DFT results

## rhombohedral perovskite CsGeI$_{3}$
PBEsol results
remark: doubtful
ν$_{H}$: 0.248
v$_{t}$ (polycrystal): 1.459 km s⁻¹
Debye temperature from elastic constants: 141.0 K